DFT results

crystal	functional	smallest bond length between Si of the adsorbate and W of the surface [angstrom]	smallest bond length between H of the adsorbate and W of the surface [angstrom]	length of the C–H bond in the adsorbed state [angstrom]	length of the C–Si bond in the adsorbed state [angstrom]	longest Si-H bond length in the adsorbate [angstrom]
SiH<sub>2</sub>CH<sub>3</sub> on W(110)	rev-vdW-DF2	2.51	1.83	1.10	1.88	1.78